Q: What does ωB97M-V//ωB97X-D3(BJ) give for the gas-phase dissociative electron attachment e⁻ + GeHMeCl → GeHCl + CH3⁻ (remark: not checked against measurements)?
A: The thermochemical threshold Eth(0 K) is 1.67 eV.

Task: estimate the r²SCAN result for P42/nmc tetragonal ZrO2 containing 3.12% germanium on the metal sites (unstressed, disorder represented by a single Zr31GeO64 quasirandom cell) (remark: not checked against measurements).
Answer: theoretical band gap Eg (counting any defect levels) 4.58 eV

Task: estimate the TASK result for B2Co2Y (space group No. 139) (remark: not checked against measurements).
Answer: G/A (ballistic) across (001) 0.663 ×10¹⁵ S/m², G/A (ballistic) across (100) 0.428 ×10¹⁵ S/m², G/A (ballistic) across (110) 0.477 ×10¹⁵ S/m², G/A (ballistic) across (101) 0.480 ×10¹⁵ S/m², G/A (ballistic) across (111) 0.486 ×10¹⁵ S/m² and direction-averaged specific Sharvin conductance 0.524 ×10¹⁵ S/m²

Task: estimate the r2SCAN-D4//ωB97X-D3(BJ) result for the gas-phase protolysis Ni(CH2CHCH2)Cp + CH3OH → Ni(CH3O)Cp + CH3CHCH2 (remark: the same calculation in ωB97M-V missed its lab check on activation energies; spin-contaminated).
Answer: enthalpic barrier at 298 K from infinitely separated reactants along the singlet reaction path 54.4 kJ mol⁻¹

Q: What does LC-ωPBE-D3(BJ)/SMD//B3LYP-D4 give for Si–H bond cleavage in the silicon cluster model SiH(SiH3)2-H by OH⁻ in aqueous solution (no further explicit waters, etchant at 1 mol/L, associative path) (remark: this method missed its lab check; with so few waters the separated reactants lie too high, so the etchant seems too reactive)?
A: The Gibbs free energy of the reactant complex relative to the separated reactants at 25 °C is 20.5 kJ mol⁻¹, the Gibbs energy of activation Δ‡G for TS1 measured from the isolated reactants (formation of the Si-O bond, 25 °C) is 32.2 kJ mol⁻¹, the ΔG(INT) vs. separated reactants (adduct, 25 °C) is -4.0 kJ mol⁻¹, the ΔG‡ of TS2 (Si–H scission with H transfer, 25 °C) measured from the separated reactants is 28.9 kJ mol⁻¹ and the relative Gibbs energy of the post-reaction complex (25 °C, separated reactants as zero) is -66.9 kJ mol⁻¹.

Q: What does LAK on r2SCAN geometries give for an In atom (bonded to 6 O at 2.14 to 2.43 Å) in indium zinc oxide (amorphous, 5 In per 1 Zn) (quenched structure 1, no defects) (remark: such values missed their lab check, which had only other elements; a learned potential made the glass)?
A: The C_Q (e²qQ/h) of ¹¹⁵In is -193 MHz.

Q: What does ωB97M-V//ωB97X-D3(BJ) give for the gas-phase reaction ZrF3(NH2)⁻ → ZrF3 + NH2⁻ (remark: not checked against measurements)?
A: The energy of dissociation at 0 K is 3.91 eV.

Task: estimate the r2SCAN+rVV10 result for the reaction Mo(cht)(CO)3 → Mo(cht)(CO)2* + CO (Mo(cht)(CO)3 = tricarbonyl(cycloheptatriene)molybdenum) at a full inhibitor layer of acetic acid (bound by AcOH + OH* → C2H3O2* + H2O; 5.4 per nm²), less one molecule per cell, on a-Al2O3 with an OH site density of 7.2 sites/nm² (in-plane cell area 1.11 nm²) (remark: a spectator ligand has slipped on or left its metal; one patch of a glass that a learned potential made; the reference layer relaxed to a lower form; the slab has a lower form).
Answer: interatomic distance between the reacting molybdenum and oxygen atoms at the transition state 2.66 angstrom and interatomic distance between the reacting molybdenum and carbon atoms at the transition state 2.93 angstrom

Task: estimate the r2SCAN+rVV10 result for a Pca2_1 HfO2 (011) slab in vacuum (8 cation layers) (polarization along c, 1 F⁻ adsorbed on the positive surface and 1 O replaced by F on the negative surface per 37 Å² cell) (remark: not checked against measurements; the k-mesh can miss a band edge).
Answer: ionisation energy of the positively polarised face 8.22 eV, IP on the negative side of the polarization 6.14 eV, χ (P⁺ surface) 3.96 eV, E_vac − E_CBM at the negative polar face 1.88 eV and theoretical band gap Eg (counting any surface states) 4.26 eV

Q: What does scalar-relativistic ωB97M-V give for the I + Au system (two neutral atoms in free space) (zero of energy at infinitely separated atoms, lowest electronic state obtained) (remark: not checked against measurements)?
A: The potential energy of interaction with the atoms 1.5 Å apart is 36.30 eV, the potential energy of interaction with the atoms 1.6 Å apart is 22.52 eV, the potential energy of interaction with the atoms 1.8 Å apart is 7.441 eV, the potential energy of interaction with the atoms 2 Å apart is 0.957 eV, the potential energy of interaction with the atoms 2.2 Å apart is -1.635 eV and the potential energy of interaction with the atoms 2.4 Å apart is -2.448 eV.

Q: What does PBEsol give for anatase TiO2 with 2 Ti replaced by W and 1 Ti vacancy per 8 f.u. (stress-free P2 structure, lowest-energy arrangement identified) (remark: not checked against measurements)?
A: The lowest optical phonon frequency at q = 0 (23-atom cell, no non-analytic correction) is 64 cm^-1 and the maximum optical phonon frequency at Γ (23-atom cell, LO–TO splitting neglected) is 967 cm^-1.

Task: estimate the PBEsol (partly with r2SCAN force constants) + T-matrix and Boltzmann transport result for Cr on C's site in 4H-SiC (space group P63mc) (4H polytype, quasi-cubic (k) C site, charge +1, 3 unpaired electrons, Cr relaxed off the site, like an interstitial beside a vacancy, no free-carrier scattering, 1e20 defects/cm³, averaged over directions) (remark: the same calculation in r2SCAN missed its lab check on dopants that give free carriers; the defect's scattering is probably a little low; leaves out scattering by the defect's spin or reorientation; from a small supercell, whose images affect the defect strongly).
Answer: lattice thermal conductivity κL at 300 K including only the force-constant perturbation of the defect 149 W m⁻¹ K⁻¹